Compound  Symmetry  Case  Theory  Remark  Result
CS2  Pnma  -  r²SCAN+D3(BJ)  -  hole conductivity effective mass (directional harmonic mean) 1.601 mₑ
Mg2ScSbO6  R3  -  HSE06  doubtful  hole conductivity effective mass (directional harmonic mean) 2.111 mₑ
RuBi4Br2  I4/m  +3% biaxial strain in the (110) plane  vdW-DF-cx  doubtful: the cells may differ in a second way, such as a distortion that only some of them made, so their differences needn't come from the stated change  hole conductivity effective mass (directional harmonic mean) 0.835 mₑ
Al2TeS4  C2/m  +3% shear strain between [010] and [100]  rMS-RPBEl  -  hole conductivity effective mass (directional harmonic mean) 1.040 mₑ
YBiO2Se  Cmcm  +1.2% biaxial strain in the (100) plane  PBEsol  -  hole conductivity effective mass (directional harmonic mean) 0.572 mₑ; strain energy per atom 2.531 meV/atom; average in-plane stress (tensile positive) 1.887 GPa
CClAs  I4mm  at 1.5 GPa  MS2  doubtful  hole conductivity effective mass (directional harmonic mean) 1.098 mₑ
AuCd2GaS4  I-42m  on the lattice of AgCd2GaS4  r2SCAN  -  hole conductivity effective mass (directional harmonic mean) 0.411 mₑ
SeO2  Pmc2_1  +2% biaxial strain in the (010) plane, other dimensions held  LDA  -  hole conductivity effective mass (directional harmonic mean) 2.003 mₑ; strain energy per atom 2.493 meV/atom; average in-plane stress (tensile positive) 1.730 GPa
KPH  P1  +3% uniaxial strain along [100]  r2SCAN  doubtful: this method may have relaxed the cell to another structure than the given one  hole conductivity effective mass (directional harmonic mean) 2.090 mₑ; strain energy per atom 1.040 meV/atom; longitudinal stress in uniaxial tension (+) or compression (−) 0.496 GPa
MgCuAgI4  Aem2  -  GFN1-xTB (tight binding)  -  hole conductivity effective mass (directional harmonic mean) 0.942 mₑ; G_VRH 8.27 GPa; modulus of elasticity (Hill average) 21.13 GPa; max. Γ phonon freq. (computed cell) 267.5 cm^-1; energy relative to the ordered I-4 structure 4.403 meV/atom; Poisson's ratio νH in the Hill approximation 0.277
KAg2AuS2  C2/c  -  PBEsol  -  hole conductivity effective mass (directional harmonic mean) 0.471 mₑ
AgTaO3  C2/m  at 6 GPa  r2SCAN  doubtful  hole conductivity effective mass (directional harmonic mean) 1.641 mₑ
CuGaC4N4  P-43m  -  v2-sregTM  doubtful  hole conductivity effective mass (directional harmonic mean) 5.793 mₑ
Cd2GeSiN4  I-42m  +3% biaxial strain in the (001) plane, other dimensions held  r2SCAN  -  hole conductivity effective mass (directional harmonic mean) 1.553 mₑ; strain energy per atom 24.68 meV/atom; average in-plane stress (tensile positive) 10.22 GPa
BaRa2In3Si3H3  R3  -  PBEsol  -  hole conductivity effective mass (directional harmonic mean) 0.132 mₑ; G_VRH 32.91 GPa; modulus of elasticity (Hill average) 79.35 GPa; second-order elastic constant C11 112.6 GPa; second-order elastic constant C12 30.69 GPa
K5AgO2Se  P4/mmm  on the lattice of K5AgO2Po  mBJ  doubtful  hole conductivity effective mass (directional harmonic mean) 3.711 mₑ